Calculated properties

HSE06 on r2SCAN geometries run on amorphous In-Ga oxide (In:Ga = 2:1), O atom (bonded to 3 In and 1 Ga at 1.86 to 2.32 Å), defect-free, quenched sample 8 (remark: such values missed their lab check; a learned potential made the glass) finished: ¹⁷O quadrupole coupling C_Q (eQV_zz/h) = -3.55 MHz
rev-vdW-DF2 + harmonic transition-state theory run on B migration toward the Si-terminated (011) face of PtSi from below, a, b, c labelled so that b < a < c, 1.3 B atoms per square nanometre, from the lowest-energy site no deeper than 2.37 Å to the lowest-energy site on the surface (remark: not checked against measurements; a host atom moved far off its site; a lower route may have been missed; the saddle leads to a state with a displaced host atom) finished: rate constant at 200 °C expressed as log₁₀(k/s⁻¹) = 6.1, rate constant at 300 °C expressed as log₁₀(k/s⁻¹) = 7.4, rate constant at 400 °C expressed as log₁₀(k/s⁻¹) = 8.3
r2SCAN on HSE06 geometries run on monoclinic hafnia, Sn–N defect pair (Sn_Hf–Nᵢ), charge +2, spin 1/2, about C1 symmetry, nucleus: O with 1 N at 1.37 Å and 3 Hf at 2.24 to 2.41 Å, 1.37 Å from the atom with the most spin finished: oxygen-17 quadrupole coupling constant (QCC) = -11.9 MHz, Voronoi atomic spin population ρ = 0.108 electrons
LAK on r2SCAN geometries run on In-Zn-O in the amorphous phase (In:Zn at. ratio 5:1), O atom (neighbours Zn at 1.99 Å (which has 4 O), In at 2.09 Å (6 O), In at 2.18 Å (5 O), In at 2.41 Å (6 O); 2.6 Å from the defect) at interstitial H (charge -1; as H on metal; nearest metals In at 1.9 Å, In at 2.0 Å, In at 2.9 Å, In at 3.1 Å and In at 3.3 Å) (remark: such values missed their lab check; a learned potential made the glass; usually not the lowest form at this charge; includes a lasting rearrangement of the glass) finished: ¹⁷O quadrupole coupling C_Q (eQV_zz/h) = -4.16 MHz, electric field gradient asymmetry parameter = 0.67